Simulation summary

## cubic MgO (magnesium oxide) (Fm3̄m, no. 225), +4.5% shear deformation between [001] and [110]
PET-MAD-S 1.6 (machine-learned potential) results
strain energy: 9.261 meV per atom
τ: 7.109 GPa

## rhombohedral TlHF₂ (R3̄m, no. 166), -1% uniaxial strain parallel to [0001]
PBEsol results
strain energy: 0.093 meV per atom
uniaxial stress (+ tensile, − compressive): -0.150 GPa

## rhombohedral Pb₂Ge₂STe₃ (R3m, no. 160), +3.6% biaxial strain in (0001), no Poisson relaxation
r2SCAN results
strain energy: 21.60 meV per atom
⟨σ_∥⟩ (tension positive): 2.994 GPa

## rhombohedral Be₃Zn₂SeTe₄ (R3m, no. 160), -0.75% uniaxial strain parallel to [112̄0]
PBEsol results
strain energy: 0.364 meV per atom
uniaxial stress (+ tensile, − compressive): -0.673 GPa

## tetragonal Cu₂ZnHfS₄ (I4̄2m, no. 121), +0.8% isotropic strain within the (001) plane
r2SCAN results
strain energy: 0.657 meV per atom
⟨σ_∥⟩ (tension positive): 0.665 GPa

## rhombohedral BaB₂PbO₆ (R3̄, no. 148), +1% isotropic strain within the (101̄0) plane
PBEsol results
strain energy: 1.144 meV per atom
⟨σ_∥⟩ (tension positive): 1.346 GPa

## tetragonal Si₄C₃Ge (I4̄2m, no. 121), +1% axial strain along [110] at fixed cross-section
PBEsol results
strain energy: 1.316 meV per atom
uniaxial stress (+ tensile, − compressive): 3.457 GPa

## orthorhombic KCaBr₃ (potassium calcium bromide) (Cmcm, no. 63), -1.5% isotropic strain within the (001) plane
PBEsol results
strain energy: 1.629 meV per atom
⟨σ_∥⟩ (tension positive): -0.571 GPa

## Mg3N2 (P63/mmc), -2.25% biaxial strain in the (0001) plane
SG4 results
strain energy: 12.18 meV per atom
⟨σ_∥⟩ (tension positive): -7.157 GPa

## hexagonal close-packed iridium, +3.6% biaxial strain in (112̄0), no Poisson relaxation
PET-OMat-S (machine-learned potential) results
strain energy: 79.04 meV per atom
⟨σ_∥⟩ (tension positive): 22.12 GPa

## tetragonal GaPO₄ (gallium phosphate) (I4̄, no. 82), +0.5% uniaxial strain parallel to [110]
PBEsol+D3 results
strain energy: 0.028 meV per atom
uniaxial stress (+ tensile, − compressive): 0.126 GPa

## tetragonal zirconia, -2% uniaxial strain parallel to [001]
MS-B86bl results
strain energy: 4.019 meV per atom
uniaxial stress (+ tensile, − compressive): -5.225 GPa

## BeZn3Te4 (R3m), +6.75% shear strain between [1-100] and [0001]
PBEsol results
strain energy: 9.265 meV per atom
τ: 1.687 GPa

## Pd2Ni (I4/mmm), +3% uniaxial strain along [001], other dimensions held
SevenNet-l3i5 (machine-learned potential) results
remark: doubtful: it relaxed to a cell whose proportions differ from the given one's by over 8%
strain energy: 8.673 meV per atom
uniaxial stress (+ tensile, − compressive): 6.192 GPa

## YSF (Pnma), -2% biaxial strain in the (001) plane
r2SCAN results
strain energy: 6.162 meV per atom
⟨σ_∥⟩ (tension positive): -2.502 GPa

## rhombohedral In₃GaSe₄ (R3m, no. 160), +1.6% axial strain along [112̄0] at fixed cross-section
r2SCAN+D3(BJ) results
strain energy: 1.659 meV per atom
uniaxial stress (+ tensile, − compressive): 1.158 GPa

## rhombohedral RbAu₃Si (R3m, no. 160), +1% isotropic strain within the (112̄0) plane
PBEsol results
strain energy: 1.266 meV per atom
⟨σ_∥⟩ (tension positive): 0.804 GPa

## orthorhombic Ag₂O₃ (silver(III) oxide) (Fdd2, no. 43), -1.5% uniaxial strain parallel to [001]
vdW-DF2 results
strain energy: 0.330 meV per atom
uniaxial stress (+ tensile, − compressive): -0.509 GPa

## SrGeP2O8 (C2/m), +1% uniaxial strain along [010]
r2SCAN results
strain energy: 0.890 meV per atom
uniaxial stress (+ tensile, − compressive): 2.339 GPa

## MgCdTe2 (P-4m2), -1.2% biaxial strain in the (001) plane
AM05 results
strain energy: 1.202 meV per atom
⟨σ_∥⟩ (tension positive): -0.479 GPa

## tetragonal Ir₄PdAuZn₆ (I4/mmm, no. 139), +2% axial strain along [001] at fixed cross-section
PET-MAD-S 1.6 (machine-learned potential) results
strain energy: 3.920 meV per atom
uniaxial stress (+ tensile, − compressive): 4.354 GPa

## monoclinic TeSe₂ (C2/m, no. 12), +2% uniaxial strain parallel to [001]
optB86b-vdW results
remark: doubtful: it relaxed to a cell whose proportions differ from the given one's by over 8%
strain energy: 1.801 meV per atom
uniaxial stress (+ tensile, − compressive): 1.099 GPa

## Ga4TeS3 (P3m1), -2.25% biaxial strain in the (0001) plane
r2SCAN+D3(BJ) results
strain energy: 10.34 meV per atom
⟨σ_∥⟩ (tension positive): -3.242 GPa

## tetragonal Cs₂YbCl₄ (I4/mmm, no. 139), +1.5% isotropic strain within the (001) plane
LDA results
strain energy: 2.614 meV per atom
⟨σ_∥⟩ (tension positive): 0.843 GPa

## trigonal In₄N₂PSb (P3m1, no. 156), -2% isotropic strain within the (0001) plane
r2SCAN results
remark: doubtful
strain energy: 6.251 meV per atom

## trigonal K₂CuIrH₆ (P3̄m1, no. 164), -0.5% isotropic strain within the (0001) plane
vdW-DF-cx results
strain energy: 0.119 meV per atom
⟨σ_∥⟩ (tension positive): -0.290 GPa

## chalcopyrite silver aluminum telluride, +0.8% uniaxial strain parallel to [110]
PBEsol results
strain energy: 0.290 meV per atom
uniaxial stress (+ tensile, − compressive): 0.389 GPa

## NaLuS2 (R-3m), -1.5% biaxial strain in the (0001) plane
r2SCAN results
strain energy: 4.247 meV per atom
⟨σ_∥⟩ (tension positive): -2.142 GPa

## rhombohedral LuScB₂O₆ (R3̄, no. 148), -1% uniaxial strain parallel to [0001]
r2SCAN results
strain energy: 0.468 meV per atom
uniaxial stress (+ tensile, − compressive): -1.410 GPa

## hexagonal Mg₂LaHgP₃ (P6₃/mmc, no. 194), +2.4% axial strain along [112̄0] at fixed cross-section
r2SCAN results
strain energy: 4.981 meV per atom
uniaxial stress (+ tensile, − compressive): 2.820 GPa

## monoclinic SO₃ (sulfur trioxide) (P2₁/c, no. 14), +3% biaxial strain in (010), no Poisson relaxation
PET-OMAD-S+D3(BJ) (machine-learned potential) results
strain energy: 1.335 meV per atom
⟨σ_∥⟩ (tension positive): 0.453 GPa

## rhombohedral KNaPb₂Br₆ (R3, no. 146), +2.4% axial strain along [11̄00] at fixed cross-section
PET-OMat-S+D3(BJ) (machine-learned potential) results
strain energy: 1.759 meV per atom
uniaxial stress (+ tensile, − compressive): 0.656 GPa